At the LAK on r²SCAN geometries level, Ge (Fd-3m) with Te on 1.56% of the Ge sites (6.8×10²⁰ cm⁻³) (periodic array of neutral dopants, at the undoped r2SCAN lattice, no spin-orbit coupling, conduction band edge taken at L) (remark: not checked against measurements) shows a percentage contribution of tellurium to the conduction band minimum (CBM) of 3.0 % and an Ec(minority spin) − Ec(majority spin) of 0.009 eV.